PBEsol predicts that a neutral Se vacancy (site 4 of 5) in Sn2BiSbSe5 in Cm (36-atom cell) has a calculated energy of the lowest unoccupied state relative to the highest occupied state of 0.000 eV.
HSE06 gives AgInZrTe3 in P-1 a calculated energy of the lowest unoccupied state relative to the highest occupied state of 0.195 eV.
r²SCAN predicts that a neutral arsenic vacancy defect (site 3 of 5) in Al7As5Sb2 in R3m (42-atom cell) has a calculated energy of the lowest unoccupied state relative to the highest occupied state of 0.000 eV.
rMS-RPBEl gives a barium-for-potassium substitution in potassium thallium telluride KTlTe5 in Cm (1 in 4) a calculated energy of the lowest unoccupied state relative to the highest occupied state of 0.000 eV.
HSE06 gives GaAl7N7As in Pm a calculated energy of the lowest unoccupied state relative to the highest occupied state of 0.649 eV.
PBEsol predicts that a tin-for-germanium substitution (site 3 of 7) in Ge7S3SeTe3 in P1 (1 in 14) has a calculated energy of the lowest unoccupied state relative to the highest occupied state of 0.000 eV.
LAK gives a bismuth-for-cadmium substitution in chalcopyrite cadmium silicon diarsenide in I-42d (1 in 8) a calculated energy of the lowest unoccupied state relative to the highest occupied state of 0.000 eV.
HSE06 predicts that a neutral tellurium vacancy defect in CoGeTe in Pbca (24-atom cell) has a calculated energy of the lowest unoccupied state relative to the highest occupied state of 0.194 eV and a calculated widest DOS gap near the Fermi level E_F of 0.203 eV. Experimentally, undoped CoGeTe (orthorhombic, Pbca) has a band gap of 0.6 eV (approximate).
r²SCAN+D3(BJ)-ATM predicts that W substituting for Si in ilmenite-type ZnSiO3 in R-3 (1 in 8) (remark: doubtful: the run may have ended in a false, metastable or unconverged electronic or spin state) has a calculated energy of the lowest unoccupied state relative to the highest occupied state of 0.000 eV.
HSE06 predicts that a neutral tin antisite on the selenium site (next to 2 Sn and 1 Ti) in Ti2Sn2S5Se3 in Cm (24-atom cell) has a calculated energy of the lowest unoccupied state relative to the highest occupied state of 0.172 eV.
HSE06 gives Hg substituting for Ga (site 3 of 4) in Ga4Al3N5P2 in Cm (1 in 8) a calculated energy of the lowest unoccupied state relative to the highest occupied state of 0.000 eV.
HSE06 predicts that the copper tin arsenide CuSn2As3 in Cc has a calculated energy of the lowest unoccupied state relative to the highest occupied state of 0.042 eV.
DD-PBE0 predicts that F substituting for O (site 2 of 4) in CaSbO4 in P-1 (1 in 16) has a calculated energy of the lowest unoccupied state relative to the highest occupied state of 2.580 eV, a net magnetic moment of the simulation cell (spin only) of 1 μB and a maximum atom-resolved spin moment of 0.361 μB.
SCAN+rVV10 predicts that a neutral sulfur antisite on the antimony site (next to 3 S and 3 Te) in Ge2Sb4S3Te5 in Cm (42-atom cell) has a calculated energy of the lowest unoccupied state relative to the highest occupied state of 0.000 eV.
vdW-DF2 gives a hafnium-for-vanadium substitution (site 1 of 2) in strontium niobium vanadium oxide SrNb2V2O11 in Cm (1 in 4) a calculated energy of the lowest unoccupied state relative to the highest occupied state of 0.511 eV.
HSE06 gives a tellurium-for-selenium substitution in Cd2OSe in Pnma (25% Te) a calculated energy of the lowest unoccupied state relative to the highest occupied state of 0.000 eV.